We ran LDA on r²SCAN+rVV10 geometries on the short-circuited IrAl(001)/wz-Ga0.67Sc0.33N(0001)/IrAl(001) heterostructure with each electrode terminated by its Al plane (8 cation layers, cation-ordered alloy with the minority species in zigzag chains, CsCl-structured IrAl strained into lattice match with the film, sharp-interface monodomain model) (remark: the same calculation in HSE06 missed its lab check) and found that its n-type Schottky barrier with polarisation pointing away from the interface is 0.48 eV, its electron barrier Φe at the interface with positive bound polarization charge is 1.62 eV, its p-type SBH (polarization away from the interface) is 2.62 eV and its hole Schottky barrier height with polarization pointing toward the interface is 1.48 eV.

When a (001)-oriented tetragonal PbZr0.5Ti0.5O3 film (P4mm) sandwiched between shorted oxygen-terminated RuO2(101) electrodes (11 cation planes thick, ending in (Zr,Ti)O2, ordered alloy, rutile RuO2 strained to fit the film, abrupt single-domain model) is calculated with RPBE on r²SCAN+rVV10 geometries (remark: the same calculation in HSE06 missed its lab check; the electrode is strained by up to 5.5%; an electrode reconstructed; sensitive to spin), the n-type Schottky barrier with polarisation pointing away from the interface is 2.03 eV, the electron barrier Φe at the interface with positive bound polarization charge is 0.95 eV, the p-type SBH (polarization away from the interface) is 0.49 eV and the hole Schottky barrier height with polarization pointing toward the interface is 1.58 eV.